bare 4H-SiC(11-20), surface C atom (bonded to 3 Si, and to C of the adsorbate; level with the adsorbate-free surface's top heavy atom) beside reacted InMe3 (split into CH3In (on C and Si), CH3 (on Si) and CH3 (on C)), adsorption density 0.93 nm⁻² by PBEsol ΔSCF on r²SCAN+rVV10 geometries (remark: its lab check passed, but had no case like this; other products may be lower) → C 1s core-level binding energy (CLBE, from the surface's pre-adsorption vacuum level, aligned to one measured peak) 288.43 eV, ΔBE(C 1s) vs. the substrate peak 0.33 eV
a shorted capacitor of tetragonal (P4mm) PbZr0.5Ti0.5O3 (001) between O-ended IrO2(101) electrodes, 11 cation planes thick, ending in PbO, ordered alloy, rutile IrO2 strained to fit the film, single domain, at the interface that the polarization points away from by r²SCAN+rVV10 (remark: not checked against measurements; the electrode is strained by up to 5.9%; an interface reacted; the film reconstructed here) → N<sub>contacts</sub>/A for Pb(film)–Ir(electrode) 9.4 per nm², minimum d(Pb–Ir) across the interface (film Pb, electrode Ir) 2.83 Å, interatomic distance averaged over Pb(film)···Ir(electrode) contacts 3.20 Å
gas-phase dissociation Cr(CO)4(NMe3)⁻ → Cr(CO)4⁻ + NMe3 by ωB97M-V//ωB97X-D3(BJ) (remark: not checked against measurements) → dissociation energy D_0 0.89 eV
borosilicate glass with four B to 15 Si (modelled as Si30B8O72), one NH3 molecule, at one cell's lowest site, centred 2.08 Å from the nearest atom of the undisturbed glass, closest contact N to B 1.64 Å by PBE0-D3(BJ) on r²SCAN+rVV10 geometries (remark: not checked against measurements; the glass is a bond-switching model) → dissolution energy (referenced to the free gas, negative if favorable) -1.24 eV